{"formula": "Pt(111) with 3.7×10¹⁴ cm⁻² F adsorbed on the terrace", "case": "etch step *PtF + *F → PtF2(g) (the Pt is an adatom, and takes F from the terrace), A = 1.07 nm² per surface cell", "xc": "r²SCAN+rVV10", "remark": "its electronic state is in doubt", "Bader charge of the reacting Pt atom in the activated complex [e]": 0.84, "Bader charge of the reacting F atom in the activated complex [e]": -0.55}